Formula; Symmetry; System; Method; Remark; Result
tantalum tungsten telluride (TaWTe₄); -; sheet, biaxially strained in plane by -1.5%; PET-OMat-S (machine-learned potential); -; "E_strained − E_unstrained 4.368 meV atom⁻¹; average in-plane stress σ_2D (+ tensile, − compressive) -1.317 N/m"
ordered Zr₀.₅Ti₀.₅Se₂; -; sheet, biaxially strained in plane by -1%; GFN1-xTB (tight binding); -; "E_strained − E_unstrained 1.042 meV atom⁻¹; average in-plane stress σ_2D (+ tensile, − compressive) -0.457 N/m"
scandium indium yttrium nitride (Sc₄In₃YN₈); Pm, no. 6; +1.6% isotropic strain within the (001) plane; DFT-r2SCAN; doubtful; E_strained − E_unstrained 8.036 meV atom⁻¹
Mg₃PAs; Cmme, no. 67; -3% isotropic strain within the (100) plane; DFT-PBEsol; -; "E_strained − E_unstrained 16.16 meV atom⁻¹; half-trace of the in-plane stress tensor (compression negative) -3.934 GPa"
Ga₄Ta₂ScYAs₄; C222, no. 21; +2% [100] uniaxial strain, lateral dimensions fixed; MACE-MPA-0 (machine-learned potential); -; "E_strained − E_unstrained 3.283 meV atom⁻¹; uniaxial stress σ (positive in tension) 2.832 GPa"
antimony tritelluride; R-3m, no. 166; -0.5% isotropic strain within the (0001) plane; PET-MAD-S 1.6+D3(BJ) (machine-learned potential); -; "E_strained − E_unstrained 0.308 meV atom⁻¹; half-trace of the in-plane stress tensor (compression negative) -0.307 GPa"
ordered Mg₀.₅Zn₀.₅O; P-4m2, no. 115; +1% isotropic strain within the (001) plane; DFT (LDA); -; "E_strained − E_unstrained 0.611 meV atom⁻¹; half-trace of the in-plane stress tensor (compression negative) 0.803 GPa"
ordered Ba₀.₅Sr₀.₅ZrO₃; Amm2, no. 38; -0.5% isotropic strain within the (001) plane; DFT (LDA); -; "E_strained − E_unstrained 0.771 meV atom⁻¹; half-trace of the in-plane stress tensor (compression negative) -1.637 GPa"
silver bismuthate; R-3, no. 148; -1.6% isotropic strain within the (0001) plane; PET-OMAD-S (machine-learned potential); -; "E_strained − E_unstrained 4.018 meV atom⁻¹; half-trace of the in-plane stress tensor (compression negative) -2.795 GPa"
InGaNAs; P3m1; +1% biaxial strain in the (11-20) plane, other dimensions held; MACE-MPA-0 (machine-learned potential); -; "E_strained − E_unstrained 1.925 meV atom⁻¹; half-trace of the in-plane stress tensor (compression negative) 1.550 GPa"
cubic perovskite NbSrO₃; -; +1.2% isotropic strain within the (001) plane; SCAN; doubtful: it includes the strain energy of another functional's geometry; E_strained − E_unstrained 9.413 meV atom⁻¹
C; Fd-3m; -1% biaxial strain in the (001) plane; DFT-PBEsol; -; "E_strained − E_unstrained 4.332 meV atom⁻¹; half-trace of the in-plane stress tensor (compression negative) -12.17 GPa"